Crystal  Symmetry  System  Functional  Surface energy γ [J/m²]
C14 HfAl₂(101̄0) surface  P6₃/mmc  a half-occupied layer of Al termination above 2 Al and Hf₂Al  r²SCAN  1.82